First-principles data

Crystal; Space group; Theory; Density of states at the Fermi energy [per eV per atom]
nickel platinum telluride (Ni2PtTe6); C2/m; r²SCAN+rVV10; 0.47
magnesium cobalt germanide (MgCoGe2); Cmcm; r2SCAN; 0.33
Ag3RhBr2F6; C2/m; r2SCAN; 0.37
dysprosium rhenium boride (Dy2ReB6); Pbam; r2SCAN; 0.18
V4AuC2S; P-6m2; r2SCAN; 0.73
intermetallic WFe2Ni; I-4m2; r2SCAN; 0.57
uranium chromium phosphide (U2Cr30P19); P-6; r2SCAN; 0.55
Y4In2CN; P-3m1; r2SCAN; 0.43